DFT results

compound	space group	case	method	work function [eV]
SrCa2Al (110) surface	P4/mmm	10.7 Å film	hybrid DFT (HSE06)	2.74